Simulation summary

ZnMg3SeTeS2 in Pmm2 was studied in r2SCAN+D4 (remark: doubtful), where its reciprocal of the direction-averaged inverse hole effective mass equals 0.662 m_e.
In2Ga2SSe3 in Pm was studied in HLE17, where its reciprocal of the direction-averaged inverse hole effective mass equals 0.398 m_e.
Pt3HfS6Se2 in P3m1, trigonal was studied in rVV10 (remark: doubtful: the gap is so narrow that the bands may be inverted), where its reciprocal of the direction-averaged inverse hole effective mass equals 1.153 m_e.
Within WC, Cd2MgBa3O6 in C2, monoclinic (remark: doubtful) is found to have a reciprocal of the direction-averaged inverse hole effective mass of 5.150 m_e.
TiZrHfS6 in P312, trigonal was studied in r2SCAN+D3(BJ), where its reciprocal of the direction-averaged inverse hole effective mass equals 0.686 m_e.
HBiS2 in C2/m was studied in HSE06+D3(BJ), where its reciprocal of the direction-averaged inverse hole effective mass equals 0.229 m_e and its highest phonon frequency at q = 0 for the cell used in the calculation equals 2641 1/cm.
Within rSCAN, Rb2SeBr4 in I4/mmm, tetragonal is found to have a reciprocal of the direction-averaged inverse hole effective mass of 5.325 m_e.
Within AM05+U, ZnSiO3 (zinc metasilicate) in Amm2, orthorhombic (remark: doubtful) is found to have a reciprocal of the direction-averaged inverse hole effective mass of 1.770 m_e.
Ag2BeGeO4 in I-4, tetragonal was studied in DFT (r2SCAN), where its reciprocal of the direction-averaged inverse hole effective mass equals 2.801 m_e.
Al4PAsSb2 in R3m, rhombohedral was studied in DFT (r2SCAN), where its reciprocal of the direction-averaged inverse hole effective mass equals 0.267 m_e.
Within hybrid DFT (HSE06), PbTa2O6 (lead metatantalate) in C2/m, monoclinic (remark: doubtful) is found to have a reciprocal of the direction-averaged inverse hole effective mass of 0.705 m_e.
SnMg6O8 in Fm-3m, cubic was studied in LDA+U (remark: doubtful), where its reciprocal of the direction-averaged inverse hole effective mass equals 1.521 m_e.